compound	space group	case	expt.	theory	result
Al3TaN4	P3m1	-	-	r2SCAN meta-GGA	net moment 0.0 μB/atom
TaOBr3	C2/m	Zr on Ta's site	-	the study of a defect (r²SCAN+rVV10, against HSE06's band edges, with one trapped carrier's self-interaction removed)	defect's formation energy in mid-gap, under the growth that favours it 1.42 eV
TlRe2O8	P-1	-	-	r²SCAN+rVV10	bulk modulus 16 GPa
2H-TaS2	-	ISPIN = 1	TaS2 (hexagonal, P63/mmc): density = 6.86 g/cm³; TaS2 (phase not stated): cohesive energy = 5.87 eV per atom	r²SCAN+rVV10	density 6.88 g/cm³; cohesive energy 6.03 eV/atom; states at Fermi level 0.782 per eV per atom
ordered AlAs0.2P0.8	Cmc21	-	-	r²SCAN+rVV10	shear modulus 48 GPa; Young's modulus 122 GPa
NaGaSi2O6	Pbcn	Na_i	-	r2SCAN meta-GGA	binding energy of one added Na atom -2.20 eV; voltage for one added Na atom -2.20 V; change of the cell's net moment with one Na atom added 0.00 μB; voltage at which the first Na enters -2.20 V
TiNb2B4	Immm	(121) slab	-	r2SCAN meta-GGA	work function 4.2 eV
InGa3Sb3As	Pmn21	(120) surface	-	r2SCAN meta-GGA	surface energy 0.5 J/m2
BaHfSe3	Pnma	-	-	r2SCAN meta-GGA	density 6.33 g/cm³; energy above competing phases 28 meV/atom; cohesive energy 5.10 eV/atom
ZnAl16Sn7O32	Pm	(010) slab	-	r2SCAN meta-GGA	surface energy 1.0 J/m2
Cr2Te4O11	P21/c	-	-	r2SCAN meta-GGA	largest atomic moment 2.38 μB; magnetisation 0.00 T; lead of parallel spins over the best other order -2 meV per magnetic atom
Ca5Zn7Mo6O30	P-1	-	-	r2SCAN meta-GGA	volume 16 Å³/atom
Cs3Zn3BiP2	Cmcm	-	-	LAK	density 4.82 g/cm³
Ni3InSn4Sb	P3m1	-	-	r2SCAN meta-GGA	density 8.14 g/cm³; energy above competing phases 53 meV/atom; cohesive energy 3.66 eV/atom; states at Fermi level 0.36 per eV per atom
La2AlRhO6	P21/c	-	-	r2SCAN meta-GGA	net moment 0.0 μB/atom
ordered Sn0.75Ge0.25O2	P2/m	-	-	r2SCAN meta-GGA	density 6.77 g/cm³; energy above competing phases 36 meV/atom; cohesive energy 4.85 eV/atom